Cs<sub>2</sub>NaMnH<sub>6</sub> [P-3m1] was studied in sX-LDA, where its net magnetic moment equals 0.20 μB per atom.

Within HSEsol, the iron(II) niobate(010) surface [C2/m] (5.6 Å slab) is found to have a net magnetic moment of 0.44 μB per atom.

the Cu<sub>2</sub>InFeSe<sub>4</sub>(100) surface [I-42m] (11.3 Å slab) was studied in HSE, where its net magnetic moment equals 0.50 μB per atom.

the FeRh<sub>2</sub>In(110) surface [Fm-3m] (8.7 Å slab) was studied in vdW-DF-cx, where its net magnetic moment equals 1.05 μB per atom.